compound & symmetry & theory & result \\
\hline
Rb2CeTbSe4 & P2/m & r2SCAN+rVV10 & electron effective mass along the b axis 1.6 m0; electron effective mass m$_e$* at 10° to [101] 1.7 m0; electron effective mass m$_e$* at 3° to [10$\bar{1}$] 1.9 m0 \\
tetragonal Bi$_2$YbO$_4$I & P4/mmm & DFT-r2SCAN & in-plane electron effective mass m*$_{ab}$ 23 m0 \\
triclinic C$_8$H$_2$Ag$_5$N$_5$O$_9$ & P$\bar{1}$ & r2SCAN+rVV10 & electron effective mass m$_e$* at 8° to [01$\bar{1}$] 0.67 m0; conduction-band effective mass along the [011] axis 2.5 m0 \\
MoO3 & P63/m & DFT-r2SCAN & electron effective mass along c 2.2 m0 \\
monoclinic PuScCa$_2$N$_4$ & P2/m & DFT-r2SCAN & conduction-band effective mass at 2° from the a axis 0.97 m0; electron effective mass along the b axis 2.2 m0; electron effective mass along a direction 2° from the reciprocal axis c* 6.8 m0 \\
melilite-type ZnBa$_2$Ge$_2$OS$_6$ & - & DFT-r2SCAN & in-plane electron effective mass m*$_{ab}$ 0.30 m0; electron effective mass along c 0.34 m0 \\
orthorhombic silicon triboride (SiB$_3$) & Imma & DFT-r2SCAN & electron effective mass along the b axis 0.34 m0; electron effective mass along c 0.88 m0; conduction-band effective mass along a 1.2 m0 \\
monoclinic Ni$_4$Li$_3$O$_8$ & C2/m & r2SCAN+U & electron effective mass along the b axis 1.6 m0; electron effective mass m$_e$* at 13° to [10$\bar{1}$] 3.3 m0; electron effective mass m$_e$* at 23° to [101] 6.9 m0 \\
monoclinic UBeBaS$_4$ & P2$_1$/m & DFT-r2SCAN & electron effective mass along the b axis 2.5 m0; m$_e$* at 19° from the (100) plane normal 13 m0; m$_e$* at 19° from c 49 m0 \\
tetragonal lanthanum niobate (LaNbO$_4$) & I4$_1$/a & DFT-r2SCAN & in-plane electron effective mass m*$_{ab}$ 2.5 m0; electron effective mass along c 20 m0 \\
monoclinic C$_6$ON$_4$ & P2$_1$/c & r2SCAN+rVV10 & electron effective mass m$_e$* at 4° to [10$\bar{1}$] 2.1 m0; electron effective mass m$_e$* at 19° to [101] 4.8 m0; electron effective mass along the b axis 7.8 m0 \\
monoclinic SrBa$_5$S$_6$ & C2/m & r2SCAN+rVV10 & electron effective mass along the b axis 0.45 m0; electron mass transverse to that direction 0.44 m0 \\
C2H5O3Re & P21/c & r2SCAN+rVV10 & electron effective mass along the b axis 12 m0; m$_e$* at 17° from c 13 m0; m$_e$* at 17° from the (100) plane normal 24 m0 \\
V2SiO5 & Fddd & r2SCAN+U & conduction-band effective mass along a 12 m0; electron effective mass along the b axis 20 m0; electron effective mass along c 20 m0 \\
PaCl3 & Cmcm & r2SCAN+rVV10 & electron effective mass along c 0.63 m0 \\
rhombohedral BaEu$_2$P$_2$O$_8$ & R$\bar{3}$m & DFT-r2SCAN & in-plane electron effective mass m*$_{ab}$ 1.9 m0; electron effective mass along c 1.1 m0 \\
monoclinic C$_7$H$_8$O & P2$_1$ & r2SCAN+rVV10 & electron effective mass along the b axis 0.90 m0; electron effective mass along a direction 5° from the reciprocal axis c* 2.4 m0; conduction-band effective mass at 5° from the a axis 25 m0 \\
PbFeO4 & P2/c & r2SCAN+U & electron effective mass m$_e$* at 10° to [101] 1.3 m0; electron effective mass along the b axis 1.5 m0; electron effective mass m$_e$* at 16° to [10$\bar{1}$] 2.9 m0 \\
HgAlF5 & Immm & DFT-r2SCAN & conduction-band effective mass along a 0.59 m0; electron effective mass along c 0.60 m0; electron effective mass along the b axis 0.66 m0 \\
monoclinic AcLaRb$_2$Se$_4$ & P2/m & r2SCAN+rVV10 & conduction-band effective mass at 20° from the a axis 0.60 m0; electron effective mass along the b axis 0.66 m0; electron effective mass along a direction 20° from the reciprocal axis c* 0.72 m0 \\
monoclinic NpPa$_2$Rb$_2$Se$_6$ & C2/m & r2SCAN+rVV10 & electron effective mass along the b axis 1.0 m0; electron effective mass m$_e$* at 18° to [10$\bar{1}$] 1.5 m0; electron effective mass m$_e$* at 10° to [101] 2.3 m0 \\
C6H12MnN8O2 & C2/c & r2SCAN+rVV10 & electron effective mass along c 3.5 m0; electron effective mass along the b axis 4.2 m0 \\
monoclinic bismuth(III) sulfate (Bi$_2$(SO$_4$)$_3$) & C2/c & DFT-r2SCAN & electron effective mass along a direction 2° from the reciprocal axis c* 1.7 m0; electron effective mass along the b axis 2.3 m0; conduction-band effective mass at 2° from the a axis 5.3 m0 \\
orthorhombic VSnF$_5$ & Immm & r2SCAN+U & electron effective mass along the b axis 23 m0; electron effective mass along c 48 m0 \\
tetragonal ZnCdGe$_2$P$_4$ & I$\bar{4}$ & DFT-r2SCAN & in-plane electron effective mass m*$_{ab}$ 0.26 m0; electron effective mass along c 0.28 m0 \\
tetragonal Hg$_2$Cs$_3$Br$_5$Cl$_2$ & I4/mmm & r2SCAN+rVV10 & in-plane electron effective mass m*$_{ab}$ 0.26 m0; electron effective mass along c 2.7 m0 \\
monoclinic PuCoBr$_6$ & C2/m & r2SCAN+U+rVV10 & m$_e$* at 4° from c 12 m0 \\
orthorhombic GaMnCa$_2$S$_5$ & Cmc2$_1$ & DFT-r2SCAN & conduction-band effective mass along a 0.47 m0; electron effective mass along c 1.4 m0 \\
triclinic C$_{15}$H$_9$ClN$_4$O & P$\bar{1}$ & r2SCAN+rVV10 & electron effective mass along a direction 18° from the reciprocal axis c* 6.0 m0 \\
HgFeBrF4 & C2/m & r2SCAN+U+rVV10 & m$_e$* at 12° from c 18 m0 \\
RbInCl2F2 & P4/mmm & r2SCAN+rVV10 & in-plane electron effective mass m*$_{ab}$ 0.54 m0; electron effective mass along c 0.29 m0 \\
tetragonal Mn$_2$Ac$_2$O$_3$Se$_2$ & I4/mmm & DFT-r2SCAN & in-plane electron effective mass m*$_{ab}$ 0.81 m0; electron effective mass along c 6.7 m0 \\